First-principles data

## h-MgO [P63/mmc], (0001) surface, 6.3 Å film
DFT (r2SCAN) results
remark: doubtful: it includes the strain energy of another functional's geometry
surface energy: 1.02 J/m^2
expt.: MgO (Fm-3m): mean surface energy 1 J/m² (298 K, in vacuum or inert gas)